Simulation summary

compound, space group, method, G [GPa], E-modulus [GPa]
KV4O10F, Cmc2_1, DFT-r2SCAN, 30, 72